According to DD-r2SCAN, P on Si's site next to interstitial H in alpha-quartz SiO2 in P3221 (net spin 1 μB at charge +1 and 0 μB at charge 0, in a metastable form at charge +1) (remark: one charge is never the lowest (negative U); one vibration describes it poorly; such values missed their lab check) has a dimensionless Huang–Rhys coupling constant S for the defect relaxing in charge state +1 from its charge 0 geometry of 76, an effective mode energy in charge state +1, one-dimensional +1/0 configuration coordinate of 39 meV, a dimensionless Huang–Rhys coupling constant S for the defect relaxing in charge state 0 from its charge +1 geometry of 44, an effective mode energy in charge state 0, one-dimensional +1/0 configuration coordinate of 87 meV, a spectral width of the emission at T = 0 K (e⁻ capture, initial q = +1) of 0.57 eV and a luminescence band width at 0 K for capture of a hole by the defect with charge 0 of 0.77 eV.